Calculations on the band of the Mo-Cl stretch of Cl bonded to Mo (one mode per cell) at the reacting site after the step O-MoCl4* + AlMe3 → O-MoMeCl3* + AlMe2Cl (earlier: MoCl5 binds at O-H and loses Cl as HCl) on α-cristobalite SiO2(101) with 4.9 single silanols per nm² (1.6 nm² cell) with r2SCAN+rVV10 (remark: not checked against measurements; the product may have lower forms; less sure, as it couples to atoms that were held) yield an integrated IR absorption intensity per cell, polarised along the surface normal of 11 km/mol.
With PBEsol, we obtain for the band of the umbrella of CH3 bonded to Si (one mode per cell) at the reacting site after the step SiH3CH3(g) → SiH3* + CH3* (at two bonded surface atoms (bare Si and bare Si)) on otherwise hydrogen-terminated Si(110) surface (cell area 1.3 nm²) (remark: not checked against measurements; the product may have lower forms) an integrated IR absorption intensity per cell, polarised along the surface normal of 5.7 km/mol.
With rev-vdW-DF2, we obtain for the band of the N-H stretch of hydrogen-bonded NH2 bonded to Hf and Si (one mode per cell) at the reacting site after the step N-H* + HfCl4 → N-HfCl3* + HCl on β-Si3N4(10-10) with 4.5 NH2 and 4.5 NH per nm² (1.3 nm² cell) (remark: not checked against measurements; the product may have lower forms) an integrated IR absorption intensity per cell, polarised along the surface normal of 0.2 km/mol.
With r2SCAN+rVV10, we obtain for the band of the antisymmetric Hf-O stretch of O bonded to four Hf (mixed with the Hf-O stretch of OH bonded to two Hf; one mode per cell) at the reacting site after the step O-HfCl3* + H2O → O-HfCl2(OH)* + HCl (earlier: HfCl4 binds at O-H and loses Cl as HCl) on hydroxyl-terminated monoclinic HfO2(-111) with 2.3 terminal and 2.3 bridged OH per nm² (cell area 1.3 nm²) (remark: not checked against measurements; the product may have lower forms; less sure, as it couples to atoms that were held) an integrated IR absorption intensity per cell, polarised along the surface normal of 0.4 km/mol.